Simulation summary

Compound & Case & Method & Net spin on all the C atoms [electrons] & Net spin on all the O atoms [electrons] & Net spin on all the P atoms [electrons] & Net spin on all the Si atoms [electrons] \\
\hline
4H-carborundum & O$_{\mathrm{C}}$–P$_{\mathrm{Si}}$ pair, 4H, charge state +2, S = 1/2, hexagonal C and quasi-cubic Si sites, approximately Cs symmetry & DD-PBE0 on HSE06 geometries & 0.27 & 0.09 & 0.48 & 0.16 \\